Q: What does r²SCAN+rVV10 give for Rb9O2 (P21/m)?
A: The magnetisation is 0.006 T and the spin polarisation at Fermi level is 9 %.

Q: What does r²SCAN+rVV10 give for triclinic C12H8CuN4O2 (P-1)?
A: The magnetisation is 0.043 T.